DFT results

K4 O4 Sn1 (P-1, no. 2), Ca_K (site 4 of 4), 1 in 16 by HSE → calculated widest DOS gap near the Fermi level E_F 3.658 eV, calculated HOMO-LUMO gap 0.000 eV